Calculated properties

In4AsN3 (Pm-3m) by SevenNet-0 (machine-learned potential) (remark: doubtful: the cell and its end members may not have kept one structure) → mixing energy relative to InN and InAs in the Fm-3m structure 476.0 meV/atom